First-principles data

compound & space group & method & result \\
\hline
MoS2 & P-6m2 & r2SCAN + SOC & SOC-induced valence-band spin splitting 0.00 meV; spin-splitting energy ΔE (CB) 11 meV \\
monoclinic Sr$_{2}$Pd$_{3}$O$_{8}$ & C2/m, No. 12 & r2SCAN + SOC & SOC-induced valence-band spin splitting 0.00 meV; coefficient α of the SOC-induced valence-band spin splitting 0.00 eV Å; spin-splitting energy ΔE (CB) 0.00 meV; k-linear conduction-band spin-splitting coefficient 0.00 eV Å \\
monoclinic MgSbSe$_{2}$Br & C2/m, No. 12 & r2SCAN + SOC & SOC-induced valence-band spin splitting 0.00 meV; coefficient α of the SOC-induced valence-band spin splitting 0.00 eV Å; spin-splitting energy ΔE (CB) 0.00 meV; k-linear conduction-band spin-splitting coefficient 0.00 eV Å \\
rhombohedral CsKIn$_{2}$I$_{8}$ & R$\bar{3}$, No. 148 & r2SCAN + SOC & SOC-induced valence-band spin splitting 0.00 meV; coefficient α of the SOC-induced valence-band spin splitting 0.00 eV Å; spin-splitting energy ΔE (CB) 0.00 meV; k-linear conduction-band spin-splitting coefficient 0.00 eV Å \\
C3H4N2S & Pbca & r2SCAN + SOC & SOC-induced valence-band spin splitting 0.00 meV; coefficient α of the SOC-induced valence-band spin splitting 0.00 eV Å; spin-splitting energy ΔE (CB) 0.00 meV; k-linear conduction-band spin-splitting coefficient 0.00 eV Å \\
monoclinic Ba$_{2}$In$_{2}$O$_{5}$ & C2/c, No. 15 & r2SCAN + SOC & SOC-induced valence-band spin splitting 0.00 meV; coefficient α of the SOC-induced valence-band spin splitting 0.00 eV Å; spin-splitting energy ΔE (CB) 0.00 meV; k-linear conduction-band spin-splitting coefficient 0.00 eV Å \\
triclinic RbHg$_{2}$ScF$_{8}$ & P$\bar{1}$, No. 2 & r2SCAN + SOC & SOC-induced valence-band spin splitting 0.00 meV; coefficient α of the SOC-induced valence-band spin splitting 0.00 eV Å; spin-splitting energy ΔE (CB) 0.00 meV; k-linear conduction-band spin-splitting coefficient 0.00 eV Å \\
monoclinic CsVS$_{2}$ & C2/c, No. 15 & r2SCAN + SOC & SOC-induced valence-band spin splitting 0.00 meV; coefficient α of the SOC-induced valence-band spin splitting 0.00 eV Å; spin-splitting energy ΔE (CB) 0.00 meV; k-linear conduction-band spin-splitting coefficient 0.00 eV Å \\
orthorhombic KLa$_{2}$CuSe$_{4}$ & Cmcm, No. 63 & r2SCAN + SOC & SOC-induced valence-band spin splitting 0.00 meV; coefficient α of the SOC-induced valence-band spin splitting 0.00 eV Å; spin-splitting energy ΔE (CB) 0.00 meV; k-linear conduction-band spin-splitting coefficient 0.00 eV Å \\
monoclinic Rb$_{2}$Hf$_{6}$O$_{13}$ & C2/m, No. 12 & r2SCAN + SOC & SOC-induced valence-band spin splitting 0.00 meV; coefficient α of the SOC-induced valence-band spin splitting 0.00 eV Å; spin-splitting energy ΔE (CB) 0.00 meV; k-linear conduction-band spin-splitting coefficient 0.00 eV Å \\
monoclinic C$_{4}$H$_{3}$N$_{3}$O$_{4}$ & P2$_{1}$/c, No. 14 & r2SCAN + SOC & SOC-induced valence-band spin splitting 0.00 meV; coefficient α of the SOC-induced valence-band spin splitting 0.00 eV Å; spin-splitting energy ΔE (CB) 0.00 meV; k-linear conduction-band spin-splitting coefficient 0.00 eV Å \\
triclinic Li$_{3}$VO$_{4}$·8H$_{2}$O & P1, No. 1 & r2SCAN + SOC & SOC-induced valence-band spin splitting 0.00 meV; spin-splitting energy ΔE (CB) 0.00 meV \\